Computed values

Q: What does HSE give for Rb2MnHgCl6 (R-3) (remark: not the ground state)?
A: The formation energy is -1.54 eV per atom.

Task: estimate the r²SCAN result for Fe2IrCo2NiGa2 (P-4m2).
Answer: density of states within about 0.4 eV of the Fermi level 0.446 states/eV per atom, spin polarisation near the Fermi level -36.27 % and largest spin moment on one atom 3.010 μB

Task: estimate the PET-MAD-S 1.6 (machine-learned potential) result for the RuSn2 (100) surface (I4/mcm) (6.4 Å film) (remark: doubtful).
Answer: surface energy 0.94 J/m²

Task: estimate the HSE result for a lead atom occupying a niobium lattice site in NbPdSi (Pnma) (25% Pb).
Answer: density of states within about 0.4 eV of the Fermi level 0.395 states/eV per atom

Task: estimate the GGA-PBEsol result for Rb2KAt3 (P-3m1).
Answer: hole mass (harmonic mean over directions) 0.836 m_e, shear modulus (Hill average) 4.81 GPa, Young's modulus (Hill average) 12.50 GPa, elastic constant C11 16.54 GPa and elastic constant C12 5.70 GPa

Q: What does GGA-PBEsol give for a neutral vacancy on the nitrogen sublattice (site 5 of 6) in Zr2TiNb3N6 (P3m1) (48-atom cell, from the pure elements)?
A: The formation energy is 2.89 eV.

Task: estimate the v2-sregTM result for Fe substituting for Co (site 5 of 7) in CoCu (P3m1) (14.3% Fe).
Answer: density of states within about 0.4 eV of the Fermi level 0.631 states/eV per atom, spin polarisation near the Fermi level -48.11 %, net spin moment of the cell 12.63 μB and largest spin moment on one atom 2.473 μB

Task: estimate the PET-OMat-S (machine-learned potential) result for Fe4Rh5Cu (P4/mmm).
Answer: formation energy -0.03 eV per atom

Task: estimate the SOGGA result for ordered Cd0.5Zn0.5Te (Pmc21).
Answer: volume 30.6 Å³ per atom

Q: What does r²SCAN give for the Hf2S3 (11-20) surface (R-3) (12.1 Å film)?
A: The theoretical band gap is 0.00 eV.

Task: estimate the GGA-PBEsol result for a titanium atom occupying a scandium lattice site in a sheet of ScSe2 (1 in 12).
Answer: net spin moment of the cell 1 μB and largest spin moment on one atom 0.273 μB

Task: estimate the LDA result for a tellurium atom occupying a sulfur lattice site (site 1 of 3) in wurtzite-stannite Cu2ZnSnS4 (1 in 16).
Answer: theoretical widest gap near the Fermi level 0.427 eV and theoretical gap between filled and empty levels 0.085 eV

Task: estimate the r²SCAN result for a neutral vacancy on the sodium sublattice (site 4 of 5) in Na8Cu5O10 (Cm) (46-atom cell, from the pure elements).
Answer: formation energy 1.81 eV

Q: What does TPSS give for a neutral native bismuth interstitial in Ru2BiO6 (P-31m) (27-atom cell)?
A: The density of states within about 0.4 eV of the Fermi level is 0.639 states/eV per atom.

Task: estimate the r²SCAN result for the Au2InSn (100) surface (Pmmn) (8.5 Å film).
Answer: density of states within about 0.2 eV of the Fermi level 0.433 states/eV per atom

Q: What does rev-vdW-DF2 give for the (11-20) surface of BaAgZn2 (R-3m) (9.0 Å film)?
A: The density of states within about 0.2 eV of the Fermi level is 0.684 states/eV per atom.

Task: estimate the HSE result for an aluminum atom occupying a germanium lattice site in SrCd2Ge2 (I4/mmm) (1 in 10).
Answer: substitution energy -0.10 eV

Q: What does r²SCAN give for a neutral O interstitial in SrZn3Ga (I4mm) (25-atom cell)?
A: The largest shift of a host atom is 0.731 Å.

Q: What does GGA-PBEsol give for Cu4CoSnSiS7 (P1) (remark: not the ground state)?
A: The formation energy is -0.41 eV per atom.

Q: What does r²SCAN give for Mn2FeSn (F-43m)?
A: The lattice constant a is 6.202 Å, the density is 7.918 g/cm³, the mean distance to the nearest neighbour is 2.686 Å and the shortest distance between two atoms is 2.686 Å.

Q: What does HSE give for ordered Cs0.5K0.5PtO2 (Pm)?
A: The density of states within about 0.4 eV of the Fermi level is 0.376 states/eV per atom.

Q: What does GGA-PBEsol give for a neutral vacancy on the platinum sublattice in LaPtInGa2 (P4/nmm) (30-atom cell)?
A: The density of states within about 0.4 eV of the Fermi level is 0.431 states/eV per atom.

Task: estimate the r²SCAN+SOC result for a mercury atom occupying a zinc lattice site in MgAgZn2Se4 (I-42m) (1 in 8).
Answer: density of states within about 0.4 eV of the Fermi level 0.514 states/eV per atom

Q: What does r²SCAN+D3(BJ) give for NbTi2Te6 (C2/m)?
A: The mean spacing of the layers is 6.907 Å.

Task: estimate the GGA-PBEsol result for KNiCl3 (C2/m).
Answer: mean distance from Ni to its 4 nearest neighbours 2.198 Å

Q: What does GGA-PBEsol give for the (001) surface of TiCu4 (Pnma) (6.4 Å film)?
A: The work function is 4.87 eV.

Task: estimate the AM05 result for KLi2Au3P2 (R-3m).
Answer: volume 20.9 Å³ per atom

Task: estimate the mBEEF result for a tungsten atom occupying a niobium lattice site (site 2 of 2) in Hf2Nb3C5 (C2/m) (1 in 9).
Answer: density of states within about 0.4 eV of the Fermi level 0.283 states/eV per atom

Q: What does r²SCAN+rVV10 give for NiGaSnSiO6 (R3)?
A: The magnetic moment is 0.21 μB per atom.

Task: estimate the r²SCAN+rVV10 result for a neutral vacancy on the gallium sublattice (site 3 of 6) in InGa6As6Sb (Cm) (42-atom cell) (remark: doubtful).
Answer: net spin moment of the cell 1 μB and largest spin moment on one atom 0.197 μB

Q: What does r²SCAN give for ordered Ga0.25Al0.75As0.75Sb0.25 (P3m1)?
A: The formation energy is -0.46 eV per atom.

Task: estimate the HISS+SOC result for the LiBaGaP2 (100) surface (C2/m) (10.8 Å film).
Answer: ionization energy 3.88 eV